Computed values

## NbTaO5 (space group I4mm, tetragonal)
HSE06@PBE results
calculated direct band gap: 3.150 eV